{"formula": "alpha-cristobalite SiO2 (101) surface carrying 4.9 × 10¹⁴ single silanols/cm²", "case": "band of the Si-O stretch of OH bonded to Si (mixed with the motion of the slab's own bonds; one mode per cell) at the reacting site before the step La-O-H* + Hf(NMe2)4 → La-O-Hf(NMe2)3* + HNMe2 (earlier: LaCp3 binds at O-H and loses Cp as CpH, then H2O replaces the grafted group's Cp with OH, releasing CpH (twice)), in-plane cell area of 1.6 nm²", "xc": "r2SCAN+rVV10", "remark": "such values missed their lab check in r2SCAN+rVV10; other bonds also changed, which the equation doesn't show", "harmonic frequency [cm^-1]": 975, "harmonic frequency with H replaced by D [cm^-1]": 955}